Calculations on SrAg₂MgF₆ (P2₁/c, No. 14) with r2SCAN yield an average Bader volume of Ag of 19.3 Å³, an average Bader volume of Sr of 16.3 Å³, an average Bader volume of Mg of 4.5 Å³ and an average Bader volume of F of 14.0 Å³. With r2SCAN+U+rVV10, we obtain for K₂Co(C₂O₄)₂·6H₂O (P2₁/c, No. 14) an average Bader volume of K of 19.7 Å³, an average Bader volume of Co of 9.5 Å³, an average Bader volume of H of 1.8 Å³, an average Bader volume of C of 4.4 Å³ and an average Bader volume of O of 16.9 Å³. With r2SCAN+U, we obtain for BaLa₃Cr₃TiO₁₂ (Pmmm, No. 47) an average Bader volume of Ba of 20.0 Å³, an average Bader volume of La of 17.6 Å³, an average Bader volume of Cr of 7.1 Å³, an average Bader volume of Ti of 6.5 Å³ and an average Bader volume of O of 11.5 Å³. Calculations on BaCo₂Ga₂ (Fddd, No. 70) with r2SCAN yield an average Bader volume of Ba of 26.0 Å³, an average Bader volume of Co of 17.1 Å³ and an average Bader volume of Ga of 20.2 Å³. Calculations on Y₂Pd₆B (Fm3̄m, No. 225) with r2SCAN yield an average Bader volume of Y of 13.6 Å³, an average Bader volume of Pd of 18.6 Å³ and an average Bader volume of B of 6.8 Å³. With r2SCAN+rVV10, we obtain for NaAgIn₂S₄ (I4̄, No. 82) an average Bader volume of Na of 9.8 Å³, an average Bader volume of Ag of 23.7 Å³, an average Bader volume of In of 19.2 Å³ and an average Bader volume of S of 32.5 Å³. Calculations on FePd₄PtP (P4/mmm, No. 123) with r2SCAN yield an average Bader volume of Fe of 10.6 Å³, an average Bader volume of Pd of 15.5 Å³, an average Bader volume of Pt of 18.3 Å³ and an average Bader volume of P of 12.2 Å³. With r2SCAN, we obtain for MnCu4Zn15 (P4/mmm) an average Bader volume of Mn of 12.7 Å³, an average Bader volume of Cu of 13.3 Å³ and an average Bader volume of Zn of 13.3 Å³. Calculations on TiCo₆Ge₆ (P6/mmm, No. 191) with r2SCAN yield an average Bader volume of Ti of 10.4 Å³, an average Bader volume of Co of 11.1 Å³ and an average Bader volume of Ge of 14.4 Å³. Calculations on NbFeRhPt (Pmmm) with r2SCAN yield an average Bader volume of Nb of 12.3 Å³, an average Bader volume of Fe of 11.2 Å³, an average Bader volume of Rh of 16.0 Å³ and an average Bader volume of Pt of 18.6 Å³. With r2SCAN, we obtain for BaMgGa (P-62m) an average Bader volume of Ba of 30.2 Å³, an average Bader volume of Mg of 14.8 Å³ and an average Bader volume of Ga of 46.3 Å³. With r2SCAN+rVV10, we obtain for GeS (P4/nmm, No. 129) an average Bader volume of Ge of 17.5 Å³ and an average Bader volume of S of 23.8 Å³. With r2SCAN, we obtain for RaGeN2 (Cmce) an average Bader volume of Ra of 27.5 Å³, an average Bader volume of Ge of 9.4 Å³ and an average Bader volume of N of 16.5 Å³. With r2SCAN, we obtain for Sc2AgAu (P4/mmm) an average Bader volume of Sc of 11.5 Å³, an average Bader volume of Ag of 25.9 Å³ and an average Bader volume of Au of 29.4 Å³. With r2SCAN, we obtain for Mg2HfTaN4 (P2/m) an average Bader volume of Mg of 4.7 Å³, an average Bader volume of Hf of 10.2 Å³, an average Bader volume of Ta of 10.4 Å³ and an average Bader volume of N of 14.0 Å³. With r2SCAN, we obtain for Sr2Cu4AgGe3 (P-4m2) an average Bader volume of Sr of 18.0 Å³, an average Bader volume of Cu of 16.2 Å³, an average Bader volume of Ag of 20.5 Å³ and an average Bader volume of Ge of 22.0 Å³. With r2SCAN+rVV10, we obtain for ordered Cs₁.₅Rb₀.₅NaBi (P3m1, No. 156) an average Bader volume of Cs of 44.6 Å³, an average Bader volume of Rb of 34.4 Å³, an average Bader volume of Na of 15.1 Å³ and an average Bader volume of Bi of 79.3 Å³. With r2SCAN+rVV10, we obtain for Cs2ZnCl4 (Pnma) an average Bader volume of Cs of 37.9 Å³, an average Bader volume of Zn of 12.3 Å³ and an average Bader volume of Cl of 34.0 Å³. Calculations on Sr2Cu3ZnAl4 (P-4m2) with r2SCAN yield an average Bader volume of Sr of 18.6 Å³, an average Bader volume of Cu of 25.0 Å³, an average Bader volume of Zn of 22.7 Å³ and an average Bader volume of Al of 15.0 Å³. With r2SCAN+rVV10, we obtain for Bi₃Sb₂ (Cm, No. 8) an average Bader volume of Bi of 33.2 Å³ and an average Bader volume of Sb of 34.4 Å³. Calculations on Eu₃Ga₅ (Cmcm, No. 63) with r2SCAN yield an average Bader volume of Eu of 21.8 Å³ and an average Bader volume of Ga of 24.1 Å³. Calculations on MgAgInSn (Cm, No. 8) with r2SCAN yield an average Bader volume of Mg of 7.7 Å³, an average Bader volume of Ag of 26.5 Å³, an average Bader volume of In of 28.6 Å³ and an average Bader volume of Sn of 33.3 Å³. Calculations on Ca₂Pt₅Be₄ (Fmmm, No. 69) with r2SCAN yield an average Bader volume of Ca of 13.3 Å³, an average Bader volume of Pt of 27.1 Å³ and an average Bader volume of Be of 2.6 Å³. With r2SCAN+rVV10, we obtain for C8H5Cl2NO (P21/c) an average Bader volume of C of 9.6 Å³, an average Bader volume of H of 5.9 Å³, an average Bader volume of O of 17.8 Å³, an average Bader volume of N of 14.7 Å³ and an average Bader volume of Cl of 29.7 Å³.